DFT results

1. RbEuS2(01-18) (space group R-3m, no. 166): r2SCAN electron work function 3.77 eV
2. Nb2FeCo2Sb3 (space group R3m, no. 160): r2SCAN formation energy per atom -0.10 eV atom⁻¹
3. ZrO(NO3)2 (space group Pbcn, no. 60): r²SCAN+rVV10 magnetization M 0.00 μ_B/atom
4. TaWO5 (space group C2/c, no. 15): r²SCAN+U average volume per atom 12.2 Å^3/atom
5. BaZrO2 (space group Pma2, no. 28): r2SCAN formation energy per atom -2.90 eV atom⁻¹
6. Mn13Pd7Si (space group Imm2, no. 44): r2SCAN average volume per atom 14.6 Å^3/atom
7. Ga2HfTaN5 (space group Pmn2_1, no. 31): r2SCAN average volume per atom 11.8 Å^3/atom
8. MgBe6C2N2 (space group R-3m): HSE06 calculated bandgap 2.47 eV
9. PbPtSe(1 0 0) (space group P2_13, no. 198): r2SCAN surface energy σ 0.69 J/m2
10. SrCO3(11-21) (space group P6_2, no. 171): r2SCAN (remark: perhaps lowered by a distortion) surface energy σ 0.19 J/m2
11. NiGaTe2 (space group R-3m): r²SCAN+rVV10 ρ_calc 6.88 g/cm³, energy above the convex hull of competing phases 35 meV/atom, cohesive energy 3.54 eV atom⁻¹, density of states at the Fermi level 0.30 per eV per atom
12. Sc4AlN5 (space group P3m1): r2SCAN average volume per atom 11.4 Å^3/atom
13. Re9Ge (space group Amm2): r2SCAN ρ_calc 19.87 g/cm³, energy above the convex hull of competing phases 47 meV/atom, cohesive energy 7.13 eV atom⁻¹, density of states at the Fermi level 0.54 per eV per atom
14. Ti2TaN2 (space group Cmce): PET-MAD, harmonic, on a structure that the potential relaxed and DFT didn't lowest Γ-point optical phonon frequency from a machine-learned potential (negative if imaginary) 28 cm^-1, highest zone-centre mode wavenumber from an ML force field neglecting LO/TO splitting 615 cm^-1, lowest phonon frequency at cell-doubling wavevectors from a machine-learning potential (negative if imaginary) 17 cm^-1, imaginary soft-mode frequency from an ML potential (most negative value, 0 if none) 0 cm^-1, highest phonon wavenumber calculated with a machine-learning force field 621 cm^-1, ⟨ω_ph⟩ (ML potential) 349 cm^-1
15. Ti6Cr6SnGe5 (space group P-62m, no. 189): r2SCAN average volume per atom 15.7 Å^3/atom
16. Si3O4 (space group C2, no. 5): r2SCAN ρ_calc 2.52 g/cm³, energy above the convex hull of competing phases 36 meV/atom, cohesive energy 6.18 eV atom⁻¹